Calculated properties

1. gas-phase dissociative ionization e⁻ + SiH2(NMe3) → SiH2 + NMe3⁺ + 2 e⁻: B2GP-PLYP-D3(BJ)//ωB97X-D3(BJ) (remark: not checked against measurements) reaction threshold energy from thermochemistry at 0 K 9.11 eV
2. gas-phase DEA reaction MoCl2 + e⁻ → MoCl + Cl⁻: r2SCAN-D4//ωB97X-D3(BJ) (remark: not checked against measurements) reaction threshold energy from thermochemistry at 0 K 0.39 eV
3. gas-phase DEA reaction HfF3Cl + e⁻ → HfF2Cl + F⁻: PBE0-D3(BJ)//ωB97X-D3(BJ) (remark: not checked against measurements) reaction threshold energy from thermochemistry at 0 K 3.53 eV
4. gas-phase dissociative electron attachment e⁻ + MoCl4(NEt2) → MoCl3(NEt2)⁻ + Cl: B2GP-PLYP-D3(BJ)//ωB97X-D3(BJ) (remark: not checked against measurements) reaction threshold energy from thermochemistry at 0 K 0.53 eV
5. the gas-phase dissociative electron attachment e⁻ + ZrClBr → ZrCl + Br⁻: CCSD(T)//ωB97X-D3(BJ) (remark: not checked against measurements; a ground state's spin is unsure) reaction threshold energy from thermochemistry at 0 K 1.52 eV
6. the gas-phase dissociative ionization e⁻ + AlMe2(NSi2H6) → AlMe2⁺ + NSi2H6 + 2 e⁻: PBE0-D3(BJ)//ωB97X-D3(BJ) (remark: not checked against measurements) reaction threshold energy from thermochemistry at 0 K 10.95 eV
7. gas-phase dissociative ionization e⁻ + Ti(NMe2)2 → Ti(NMe2) + NMe2⁺ + 2 e⁻: PBE0-D3(BJ)//ωB97X-D3(BJ) (remark: not checked against measurements; a ground state's spin is unsure; the ion is taken intact, though it has a lower isomer) reaction threshold energy from thermochemistry at 0 K 12.12 eV
8. reaction MgH(NH2)(g) + e⁻ → Mg(NH2)⁺(g) + H(g) + 2e⁻: PBE0-D3(BJ)//ωB97X-D3(BJ) (remark: not checked against measurements) reaction threshold energy from thermochemistry at 0 K 10.01 eV
9. gas-phase dissociative electron attachment e⁻ + AlMe2(iBu) → AlMe(iBu)⁻ + CH3: ωB97M-V//ωB97X-D3(BJ) (remark: not checked against measurements) reaction threshold energy from thermochemistry at 0 K 2.61 eV
10. gas-phase dipolar dissociation e⁻ + Mo(CF3)Cl5 → MoCl5⁻ + CF3⁺ + e⁻: PBE0-D3(BJ)//ωB97X-D3(BJ) (remark: not checked against measurements) reaction threshold energy from thermochemistry at 0 K 5.23 eV
11. gas-phase dipolar dissociation e⁻ + MnBr(CO)3 → MnBr(CO)2⁻ + CO⁺ + e⁻: B2GP-PLYP-D3(BJ)//ωB97X-D3(BJ) (remark: not checked against measurements; the double hybrid and the other functionals disagree; a ground state's spin is unsure) reaction threshold energy from thermochemistry at 0 K 14.21 eV
12. H⁻ + NiBr⁺ ion-pair channel of gas-phase NiHBr under electron impact: B2GP-PLYP-D3(BJ)//ωB97X-D3(BJ) (remark: not checked against measurements; a ground state's spin is unsure) reaction threshold energy from thermochemistry at 0 K 10.83 eV
13. the gas-phase dissociative electron attachment e⁻ + W(iPr)F5 → W(iPr)F4⁻ + F: B2GP-PLYP-D3(BJ)//ωB97X-D3(BJ) (remark: not checked against measurements) reaction threshold energy from thermochemistry at 0 K 2.44 eV
14. the gas-phase dissociative ionization e⁻ + GaH3(PMe3) → GaH3 + PMe3⁺ + 2 e⁻: PBE0-D3(BJ)//ωB97X-D3(BJ) (remark: not checked against measurements) reaction threshold energy from thermochemistry at 0 K 8.69 eV
15. gas-phase dissociative ionization e⁻ + ScCl3(SMe2) → ScCl2(SMe2) + Cl⁺ + 2 e⁻: B2GP-PLYP-D3(BJ)//ωB97X-D3(BJ) (remark: not checked against measurements) reaction threshold energy from thermochemistry at 0 K 18.34 eV
16. reaction SiFClBrI(g) + e⁻ → SiFBrI⁺(g) + Cl(g) + 2e⁻: PBE0-D3(BJ)//ωB97X-D3(BJ) (remark: not checked against measurements) reaction threshold energy from thermochemistry at 0 K 12.31 eV
17. dissociative attachment process e + SiH3I → H + SiH2I⁻ in the gas phase: r2SCAN-D4//ωB97X-D3(BJ) (remark: not checked against measurements) reaction threshold energy from thermochemistry at 0 K 1.59 eV
18. OH⁻ formation from gaseous TaCl2(OH) by electron-induced ion-pair dissociation, leaving TaCl2⁺: B2GP-PLYP-D3(BJ)//ωB97X-D3(BJ) (remark: not checked against measurements; a ground state's spin is unsure) reaction threshold energy from thermochemistry at 0 K 11.44 eV
19. gas-phase dissociative ionization e⁻ + Ir(C5Me5)(cod) → Ir(cod)⁺ + C5Me5 + 2 e⁻, cod: 1,5-cyclooctadiene: ωB97M-V//ωB97X-D3(BJ) (remark: not checked against measurements) reaction threshold energy from thermochemistry at 0 K 11.04 eV
20. reaction CFI3(g) + e⁻ → CI3⁺(g) + F(g) + 2e⁻: ωB97M-V//ωB97X-D3(BJ) reaction threshold energy from thermochemistry at 0 K 11.81 eV
21. reaction GeF4(NH3)(g) + e⁻ → GeF3(NH3)⁺(g) + F(g) + 2e⁻: r2SCAN-D4//ωB97X-D3(BJ) (remark: not checked against measurements) reaction threshold energy from thermochemistry at 0 K 12.33 eV
22. gas-phase dissociative ionization e⁻ + AgCl(PMe3) → Ag(PMe3) + Cl⁺ + 2 e⁻: ωB97M-V//ωB97X-D3(BJ) (remark: not checked against measurements) reaction threshold energy from thermochemistry at 0 K 17.61 eV
23. appearance of Cl⁺ from gaseous WClBr under electron impact (co-products: WBr + 2 e⁻): B2GP-PLYP-D3(BJ)//ωB97X-D3(BJ) (remark: not checked against measurements; a ground state's spin is unsure) reaction threshold energy from thermochemistry at 0 K 17.47 eV
24. gas-phase ion-pair formation e⁻ + InMeF → InMe⁺ + F⁻ + e⁻: r2SCAN-D4//ωB97X-D3(BJ) (remark: not checked against measurements) reaction threshold energy from thermochemistry at 0 K 7.84 eV